First-principles data

Crystal  Symmetry  System  Theory  Remark  Highest zone-center phonon frequency [cm⁻¹]
HfZr2TiO8  No. 111  +1% biaxial strain in the (100) plane, other dimensions held  DFT-PBEsol  without LO-TO splitting  715
Hf2PtNiGe2  No. 160  on the lattice of Ti2PtNiGe2  DFT-PBEsol  without LO-TO splitting  297